At the HSE level, a missing Ge atom close to the HfO$_{2}$/Ge(001) heterointerface (4.7 Å into the Ge from interface 1, the upper (001) face of Ge against HfO2, at a site bonded to 4 Ge) (remark: one site in one model; one charge is only metastable; this method missed its lab check) shows an E$_{t}$ − E$_{v}$ (+2/+1), Ge of -0.34 eV, an E$_{C}$ − E$_{t}$ (+2/+1, Ge) of 1.00 eV, a (+2/+1) charge transition level above the a-HfO$_{2}$ VBM of 1.49 eV, an E$_{C}$ − E$_{t}$ (+2/+1, a-HfO$_{2}$) of 4.06 eV, an E$_{t}$ − E$_{v}$ (+1/0), Ge of -0.26 eV and an E$_{C}$ − E$_{t}$ (+1/0, Ge) of 0.92 eV. At the TASK level, a regular Ge-Ge bond with added H near the interface of GeO2 on Ge(001) (model 2) (0.0 Å into the Ge from interface 1) (remark: one site in one model; one charge is only metastable; the passivant doesn't stay bonded at the defect; the same calculation in HSE06 missed its lab check) shows an E$_{t}$ − E$_{v}$ (+1/0), Ge of 1.22 eV. At the HISS level, an O vacancy with added 2 H near the interface of Al2O3 on Ge(001) (0.4 Å into the amorphous Al2O3 from interface 1, the upper (001) face of Ge against Al2O3) (remark: one site in one model; one charge is only metastable; the same calculation in HSE06 missed its lab check) shows an E$_{t}$ − E$_{v}$ (-1/-2), Ge of 1.13 eV.